CaMoO4 (I41/a): calculated and measured properties

Debye temperature: calculated: LDA 420.1 K; PET-OMat-S+D3(BJ) (machine-learned potential) 407 K | measured: 432.8 K (298 K, from elastic constants, Hill average from single-crystal elastic constants, ultrasonic pulse)
Transverse speed of sound: calculated: LDA 2.896 km/s; PET-OMat-S+D3(BJ) (machine-learned potential) 2.877 km/s | measured: 3.066 km/s (tetragonal, single crystal, 298 K, Hill average of single-crystal constants, adiabatic, ultrasonic pulse); 3.06 km/s (293 K, Hill average from single-crystal elastic constants)
Young's modulus: calculated: PET-OMat-S+D3(BJ) (machine-learned potential) 92.02 GPa; LDA 101.1 GPa | measured: 103 GPa